Simulation summary

We ran LDA on SrTl3 (space group Pm-3m, #221) (compare: mixture) and found that its volume in LDA is 27.62 Å³ per atom and its formation energy in LDA is -0.337 eV per atom.
When hafnium germanate (space group I41/a, #88) is calculated with r2SCAN+rVV10, the energy of formation is -2.90 eV per atom.
We ran r²SCAN on Sb2O2ICl (space group P-1, #2) and found that its energy of formation is -1.10 eV per atom.
When BiTh2N2 (space group I4/mmm, #139) is calculated with PBEsol, the density is 10.32 g/cm³ and the states at Fermi level is 0.17 per eV per atom. Experimentally, it has a density of 10.3 g/cm³ ((Na0.25Bi0.75)2O2Cl type, X-ray density).
When SbAsTe2I2 (space group P3m1) is calculated with r2SCAN+rVV10, the static permittivity is 44.5.
We ran r²SCAN on Zr3Os2Pt (space group P-3m1, #164) and found that its share of sunlight that a flat surface absorbs is 41 %, its plasmonic quality −ε1/ε2 at 633 nm is 0.00, its reflectance at 633 nm is 47 %, its transmittance of daylight through a film 10 nm thick is 28 %, its contrast of the reflectance between polarisations at 633 nm is 1 points and its mean ε2 of the transitions between bands from 800 to 2500 nm is 49.7.
When MgHg(CO3)2 (space group R-3, #148) is calculated with r²SCAN, the shear modulus is 34 GPa and the Young's modulus is 92 GPa.
When Hf2NbHS6 (space group P63/mmc, #194) is calculated with r2SCAN+D4, the density is 5.45 g/cm³ and the energy above competing phases is 50 meV/atom.